DFT results

DFT (PBEsol) predicts that TaTiW4 (space group C2/m, monoclinic) has an average volume per atom of 15.9 Å³ per atom.